DFT results

BaMg$_{2}$AgSi in I4mm was studied in GGA-PBEsol, where its bulk modulus equals 48 GPa.